Calculated properties

When monoclinic InGa₂AsP₂ [Cc, monoclinic] is calculated with AM05, the electron effective mass is 0.07 electron masses. When a free-standing 2D crystal of rhombohedral Tl₂O [R3̄m, rhombohedral] (1 monolayer) is calculated with LDA (VWN), the electron effective mass is 0.11 electron masses. We ran PBE+D3(BJ) on a sheet of Sn3MgO4 [Amm2] (1 layer) and found that its electron effective mass is 0.57 electron masses. When monoclinic HfSn₂S₅Se [Cm, monoclinic] is calculated with PBE+D3(BJ), the electron effective mass is 0.61 electron masses. We ran DFT (PBE) on rhombohedral ordered Al₁.₅In₀.₅O₃ [R3, rhombohedral] and found that its electron effective mass is 0.35 electron masses. We ran revPBE+D3(BJ) on a free-standing 2D crystal of trigonal ordered GaTe₀.₅Se₀.₅ [P3m1, trigonal] (number of layers: 2) and found that its electron effective mass is 0.16 electron masses. We ran DFT (LDA) on a free-standing 2D crystal of rhombohedral InTe [R3m, rhombohedral] (number of layers: 3) and found that its electron effective mass is 0.10 electron masses. We ran PBE+D3(BJ) on ZnCd2Ga2GeO8 [Cm] and found that its electron effective mass is 0.15 electron masses. When a free-standing 2D crystal of monoclinic ordered Hf₀.₈Zr₀.₂Se₂ [C2/m, monoclinic] (1 monolayer) is calculated with PBE+D3(BJ) (remark: doubtful), the electron effective mass is 0.32 electron masses. We ran DFT (LDA) on Y4CaCdSe8 [F-43m] and found that its electron effective mass is 0.28 electron masses. When WMo3Te8 [Pmm2] is calculated with DFT (r2SCAN) (remark: doubtful), the electron effective mass is 0.49 electron masses. When Ga4Te3SSe2 [P1] is calculated with DFT (PBE), the electron effective mass is 0.17 electron masses. We ran DFT (LDA) on tetragonal BaSrZrSnO₆ [I4̄, tetragonal] and found that its electron effective mass is 0.48 electron masses. When a free-standing 2D crystal of monoclinic As₂Te₃ [C2/m, monoclinic] (1 monolayer) is calculated with r2SCAN+D3(BJ), the electron effective mass is 0.12 electron masses. When monoclinic ordered In₀.₄Al₀.₆As [C2, monoclinic] is calculated with DFT (LDA), the electron effective mass is 0.07 electron masses. When monoclinic SiGeCOS [Cc, monoclinic] is calculated with LAK (remark: doubtful), the electron effective mass is 0.62 electron masses. We ran vdW-DF2 on rutile TiO₂ (remark: doubtful) and found that its electron effective mass is 0.90 electron masses. As measured, TiO2 (anatase, I41/amd) has an electron mass of 1 m_e (single crystal). We ran DFT (PBE) on monoclinic Zr₂HfPbSi₂O₁₂ [C2, monoclinic] and found that its electron effective mass is 2.23 electron masses. When a free-standing 2D crystal of rhombohedral BN (number of layers: 3) is calculated with DFT (r2SCAN), the electron effective mass is 0.48 electron masses. When NaBiAsBr [R3m] is calculated with DFT (LDA), the electron effective mass is 0.33 electron masses. We ran DFT (PBE) on cubic SrCaHfGeO₆ [F4̄3m, cubic] and found that its electron effective mass is 0.36 electron masses. We ran DFT (PBEsol) on orthorhombic ordered Cd₀.₂₅Zn₀.₇₅Se₀.₅Te₀.₅ [Cmm2, orthorhombic] and found that its electron effective mass is 0.06 electron masses. We ran PBE+D3(BJ) on a sheet of InTeI [P21/c] (1 layer) and found that its electron effective mass is 1.40 electron masses. We ran WC+SOC on a free-standing 2D crystal of trigonal MgCd₂Cl₆ [P3̄1m, trigonal] (number of layers: 2) and found that its electron effective mass is 0.42 electron masses.